Calculated properties

Crystal & Space group & Theory & Theoretical electronic band gap [eV] \\
\hline
trigonal NbMo2Te2Se4 & P3m1, no. 156 & HSE06 hybrid DFT & 0.00 \\
tetragonal Rh4Pt4Sn & I4/mmm, no. 139 & HSE06 hybrid DFT & 0.00 \\